PBEsol ΔSCF on r2SCAN+rVV10 geometries run on clean Co(0001), surface Co atom (bonded to H and 9 Co, and to O of the adsorbate; 0.1 Å above the adsorbate-free surface's top heavy atom) beside the adsorbed product of the step OH* → O* + H* (earlier: OH is adsorbed alone), surface coverage 1.19 nm⁻² (remark: its calibration, in a metal, may not carry over; the product may have lower forms; about the mean of a spin-split line) finished: Co 2p3/2 BE (vs. EF, one-point calibration to experiment) = 778.30 eV